formula; space group; system; theory; result
Cu6AlSi; No. 25; (100) face; DFT-r2SCAN; E_surf 1.49 J/m^2
ThZr2Pd; Cmcm; -; r2SCAN, from the Fermi surface; average plasma frequency 3.49 eV
Fe2NiPd; No. 123; -; DFT-r2SCAN; cell volume per atom 12.5 Å³ per atom
RbKBi2O6; No. 123; -; DFT-r2SCAN; incompressibility 104 GPa